Simulation summary

a-In–Ga–Zn–O with cation ratio In:Ga:Zn = 1:3:6, Zn atom (bonded to 4 O at 1.92 to 2.05 Å), pristine structure from quench run 5 | HSE06 on r²SCAN geometries (remark: such values missed their lab check; a learned potential made the glass) | C_Q (e²qQ/h) of ⁶⁷Zn: 28.3 MHz
zinc-blende ZnS in F-43m, #216, nearest-neighbor In_Zn–Va_Zn pair, at the global minimum of its migration energy profile | HSE06 (remark: a rival form or path lies close; not checked against measurements) | relaxation volume in charge state -1 with the Fermi level at the valence band maximum: 1.6 Å^3 | relaxation volume in charge state -1 with the Fermi level at the conduction band minimum: -8.6 Å^3
TiN(111), with a full layer of NH in the places of the next N, reaction N-TiCl3* + H → N-TiCl2* + HCl (ligand's removal by a hydrogen atom; following N-H* + TiCl4 → N-TiCl3* + HCl; the grafted Ti is bonded to one N and two NH of the surface), 0.93 nm² cell | r²SCAN+rVV10 | transition-state Bader charge of the reacting Ti atom: 2.06 e | transition-state Bader charge of the reacting Cl atom: -0.53 e | transition-state Bader charge of the reacting H atom: -0.01 e
the reaction AlCpI2* → AlCpI* + I* on Al/Rh-terminated RhAl(110) | RPBE//rev-vdW-DF2 | transition-state energy relative to the gas-phase reactant: -0.85 eV
Sn on Ga's site near the interface of amorphous Al2O3 on β-Ga2O3(-201), 0.5 Å into β-Ga2O3 from interface 1 | HSE06 (remark: one site in one model; shallow levels aren't counted) | stable charge across the gap of β-Ga2O3: 1 e
zinc-blende GaP in F-43m, #216, nearest-neighbor O_P–H_i pair, charge +1, spin 1/2, about Cs symmetry, nucleus: O with 1 H at 0.99 Å and 2 Ga at 2.03 to 2.04 Å, part of the defect, 3.17 Å from the atom with the most spin | HSE06 (remark: this charge is never the stable one) | smallest-magnitude principal value of the ¹⁷O hyperfine tensor: -108 MHz | intermediate-magnitude principal value of the ¹⁷O hyperfine tensor: -109 MHz | oxygen-17 hyperfine interaction tensor eigenvalue farthest from zero: -143 MHz | core spin-polarisation contribution to A_iso(¹⁷O): 6.88 MHz
bare Ta(110), ordered monolayer of the phosphonic acid C18H39O3P (R-PO(OH)2 → RPO3* + H2, R = octadecyl), 5.21 molecules per nm², 2 per cell | rev-vdW-DF2 (remark: this kind of calculation missed its lab check; such changes were mostly too negative) | work-function modification Δϕ due to the coating: -2.93 eV
amorphous GaZnO_x (Ga/Zn = 1/2), Zn atom (bonded to 4 O at 1.93 to 2.04 Å) (the lower in coupling of 2 such), pristine structure from quench run 4 | r2SCAN (remark: such values missed their lab check; a learned potential made the glass) | C_Q (e²qQ/h) of ⁶⁷Zn: -14.4 MHz | asymmetry ηQ of the quadrupole coupling tensor: 0.24
theta-Al2O3 in C2/m, #12, nearest-neighbor Va_Al–H_i pair, charge 0, spin 1, on the Al site with 4 O at a mean 1.77 Å, about C1 symmetry, nucleus: O with 4 Al at 1.80 to 2.03 Å, 2.64 Å from the atom with the most spin | PBEsol on HSE06 geometries | isotropic part of the ¹⁷O hyperfine tensor: -2.23 MHz | A_dip(¹⁷O) (A∥ = A_iso + 2A_dip): -3.81 MHz | ¹⁷O CQ: -0.88 MHz | Voronoi spin population of the atom: 0.044 electrons
baddeleyite-type HfO2, nearest-neighbor W_Hf–Va_Hf pair, spin state with total moment 2 μB for defect charge +2 and 1 μB for defect charge +1 | HSE06 (remark: the same atoms are lower as another defect; the pair isn't bound at some charges; from an extrapolated curve; such barriers missed their lab check, and real ones can be far lower) | ΔEb for electron capture, q = +2 (classical, from potential energy curves along the configuration coordinate): 1.53 eV | Marcus barrier height for electron trapping at the defect with charge +2: 1.74 eV
extra hydrogen atom in an interstitial position near the SiO2/SiC(1-100) boundary (4H polytype), depth of 1.8 Å in amorphous SiO2 from interface 2, 1 O neighbor(s) in charge state +1, 1 O neighbor(s) in charge state -1 | HSE06 (remark: one site in one model; involves a charge that breaks a bond of the interface's own; the H stays a proton, with its electrons on the stack's own atoms; this method missed its lab check) | isotropic C-13 HFC of the atom with the most spin, q = 0: 103.0 MHz
ZnF2 (bulk) in P42/mnm, etch reaction ZnF2(s) + iPrOH(g) → ZnF(OiPr)(g) + HF(g) | r²SCAN+rVV10 | overall reaction energy per atom removed: 3.11 eV
OH-terminated α-cristobalite SiO2(101) with 4.9 OH nm⁻² as single silanols, reaction O-Zr(C5H5)(NMe2)2* + NH3 → O-Zr(NH2)(NMe2)2* + CpH (co-reactant's ligand exchange; following O-H* + ZrCp(NMe2)3 → O-Zr(C5H5)(NMe2)2* + HNMe2; the grafted Zr is bonded to one O of the surface), slab area 1.63 nm² per cell | rev-vdW-DF2//r²SCAN+rVV10 (remark: not checked against measurements) | pre-reaction adsorption energy (negative = energetically favorable): -0.64 eV | energy of the separated products relative to the separated reactants: 1.03 eV | E_rxn at the preferred site among those considered (non-interacting reactants to non-interacting products): 1.00 eV | reaction energy ΔE from non-interacting reactants to adsorbed products, desorption not included: 0.52 eV | desorption energy of the gas-phase product: 0.50 eV
zinc-blende Si0.5Ge0.5, nearest-neighbor Sb_Si–F_i pair, an ordered alloy, charge 0, Cs symmetry, local vibrational mode: the 4th highest of 5 found about its light atoms, in a phonon gap | r2SCAN (remark: its lab check passed, but had no case like this; the defect has a further local mode, which wasn't calculated) | vibrational frequency in the harmonic approximation: 263 cm^-1
TaP in I41md, #109, self-supporting film (orientation (112), thickness 3.04 nm), thickness: 28 atomic layers, surfaces: nonequivalent, top termination: Ta | RPBE on rescaled r²SCAN geometries (remark: functionals differ widely on its moments) | density of states at the Fermi level: 0.250 states/(eV atom)
H-terminated Si(110) (one H per surface Si atom), etch step (*Si)SiH3 + *Si-H → *Si-*Si + SiH4(g) (SiH4 leaving, with a neighbour's H; once the site has reacted with 2 H2), supercell cross-section 1.25 nm² | r²SCAN+rVV10 (remark: the saddle covers only part of the step; so low a frequency is only rough) | lower-bound value of the transition structure's imaginary frequency: 48 cm^-1
zinc-blende BAs, nearest-neighbor C_As–Si_B pair, charge 0, C3v symmetry, atom: the defect's C, with 3 B and 1 Si as neighbours | r2SCAN | highest local vibrational mode (LVM) frequency with only this atom allowed to move: 709 cm^-1 | middle principal Einstein frequency of the atom with the rest of the lattice held fixed: 627 cm^-1 | Einstein wavenumber along the softest principal axis (all other atoms fixed): 627 cm^-1
W in Pm-3n, #223, Ir_i defect | PBEsol on r²SCAN geometries (remark: not checked against measurements) | dissolution energy of Ir, referenced to bulk Ir: 6.90 eV
anatase TiO2 in I41/amd, #141, nearest-neighbor Al_Ti–N_O pair, charge +1, C1 but nearly Cs symmetry, atom: the defect's Al, with 4 O and 1 N as neighbours | r2SCAN | highest local vibrational mode (LVM) frequency with only this atom allowed to move: 571 cm^-1 | middle principal Einstein frequency of the atom with the rest of the lattice held fixed: 475 cm^-1 | Einstein wavenumber along the softest principal axis (all other atoms fixed): 394 cm^-1
outward transport of fluorine atoms at the ScSi (010) facet terminated by scandium, axes c < a < b, the most weakly bound atom of an adsorbed layer of 5.2 F atoms/nm² (3 per cell), with the others left on the surface, from its most stable site up to 2.15 Å deep to that on the surface | BEEF-vdW on rescaled rev-vdW-DF2 geometries (remark: not checked against measurements; a lower route may have been missed; the saddle leads to a state with another adatom moved) | overall barrier height excluding zero-point energy: 0.13 eV
H2O/Ru(0001) precovered with dmbd at a density of 1.3 nm⁻², 1.59 nm² cell, dmbd: 2,3-dimethylbutadiene | r²SCAN+rVV10//rev-vdW-DF2 (remark: the same calculation in rev-vdW-DF2 missed its lab check on clean surfaces) | ΔE_ads (negative for stable adsorption): -0.70 eV
the reaction Ti(CH3)2Cp2* → Ti(cyclo[CCHCHCHCH])(CH3)2(Cp)* + H* on Si/Ti-terminated C54-TiSi2(131) (axes a < b < c) | harmonic transition-state theory on rev-vdW-DF2 (remark: this method missed its lab check on barriers; an adsorbate's ring lies on the surface, and has nearly left its metal) | log10 of the backward rate constant in site⁻¹ s⁻¹ at 300 °C and unit coverages: 5.1
gaseous Co(SiH3)(CO)2, name: dicarbonyl(silyl)cobalt | G0W0@ωB97X-D3(BJ)//ωB97X-D3(BJ) (remark: not checked against measurements; a ground state's spin is unsure) | EB of occupied level 1 (numbered from the HOMO, degenerate levels grouped): 8.2 eV | EB of occupied level 2 (numbered from the HOMO, degenerate levels grouped): 8.4 eV | EB of occupied level 3 (numbered from the HOMO, degenerate levels grouped): 9.0 eV | EB of occupied level 4 (numbered from the HOMO, degenerate levels grouped): 9.1 eV | EB of occupied level 5 (numbered from the HOMO, degenerate levels grouped): 9.2 eV | EB of occupied level 6 (numbered from the HOMO, degenerate levels grouped): 10.3 eV
breakdown of CHCO already adsorbed on Al/Ru-terminated RuAl(110) into CH* and CO* | r²SCAN+rVV10//rev-vdW-DF2 (remark: not checked against measurements; the slab's lower magnetic state isn't used) | surface reaction energy ΔE, each adsorbate in its own cell: -1.31 eV
NbSi2 in P6222, #180, isolated [0001] nanowire with a diameter of 1.01 nm, made, Nb12Si24 per period, 36 atoms in total | PBEsol on rescaled r²SCAN geometries (remark: partly reconstructed from the ideal cut; functionals differ widely on its moments; its moments gain little, and may vanish with more k-points) | maximum atomic magnetic moment: 0.00 Bohr magnetons
Y/Cl co-substituted polar orthorhombic Hf0.5Zr0.5O2, Y at 6.25% of the cation sublattice and Cl at 3.12% of the anion sublattice, zero stress, single Hf15Zr15Y2O62Cl2 SQS, single domain, axis 1 ∥ long axis, axis 3 ∥ P (fluorite reference) | PBEsol (remark: not checked against measurements) | stiffness tensor element c44: 80 GPa | stiffness tensor element c55: 83 GPa | stiffness tensor element c66: 115 GPa
InGaZnO4 in P2/m, Os on Ga's site, Ga and Zn ordered in rows, charge 0, spin 3/2, about Cs symmetry | r²SCAN on HSE06 geometries | total gallium spin population: 0.04 electrons | total indium spin population: 0.01 electrons | total oxygen spin population: 0.74 electrons | total osmium spin population: 2.12 electrons | total zinc spin population: 0.09 electrons
the reaction SiH2I2* → SiH2I* + I* on Si-terminated TaSi2(10-12) precovered with 9.2 Cl per nm², 1.53 nm² cell | r²SCAN+rVV10//rev-vdW-DF2 (remark: the same calculation in rev-vdW-DF2 missed its lab check on clean surfaces' barriers; the layer has a lower arrangement that the search missed; the barrier may be too high, as the path starts above the reactants' lowest state; the surface itself rearranges; counts from the reactant's rearranged layer; the top may be too high, as its layer is in a higher form than the reactant's; may include a further rebuilding of the surface; the layer is metastable; DFT didn't follow the whole path) | transition-state energy relative to the gas-phase reactant: 2.35 eV
reaction Mo(CH2CHCH2)Cp(CO)2* → Mo(CH2CCH2)Cp(CO)2* + H* on Mo(321) precovered with 10.8 O per nm², cell cross-section 1.67 nm^2 | harmonic transition-state theory on optB88-vdW//rev-vdW-DF2 (remark: the same calculation in rev-vdW-DF2 missed its lab check on clean surfaces' barriers; an adsorbed state may be short-lived; it may split as it lands; may be too fast, as any rise to the separated fragments isn't counted) | log10(k1/s⁻¹), forward step, T = 200 °C: -0.2 | log10(k1/s⁻¹), forward step, T = 300 °C: 2.0 | log10(k1/s⁻¹), forward step, T = 400 °C: 3.6
β-ZrF4(100) with one extra ZrF4 unit, reaction Zr(tfac)2* + F* + Htfac(g) → Zr(tfac)3* + HF(g) (tfac = trifluoroacetylacetonate) at the added Zr atom (originally bonded to 6 F), 1.54 nm^2 surface supercell | r²SCAN+rVV10 (remark: not checked against measurements; crowded by its periodic images) | energy change on ligand uptake: -0.13 eV
a single Cu adatom at an A step (with a square microfacet) of Au(111) | transition-state theory on PBEsol with r²SCAN+rVV10's prefactor (remark: the same calculation in r2SCAN+rVV10 missed its lab check on barriers) | hopping rate per path for step descent at 25 °C: 200000 s⁻¹ | hopping rate per path for step descent at 100 °C: 5.4e+06 s⁻¹ | hopping rate per path for step descent at 250 °C: 2.3e+08 s⁻¹ | hopping rate per path for step descent at 400 °C: 1.8e+09 s⁻¹
(0001) facet of LaF3, ligand transfer F* + Al(C2H5)3 → C2H5* + AlF(C2H5)2, which hands C2H5 to a top La atom (originally bonded to 9 F), 1.33 nm^2 surface supercell | transition-state theory on r²SCAN+rVV10 (remark: this method missed its lab check on barriers; a higher saddle may lie on the way; a lower path may exist; the products lie above the transition state) | log10 k (k in s⁻¹) at 150 °C, starting from the adsorbed state: -6.2 | log10 k (k in s⁻¹) at 250 °C, starting from the adsorbed state: -2.7 | log10 k (k in s⁻¹) at 350 °C, starting from the adsorbed state: -0.2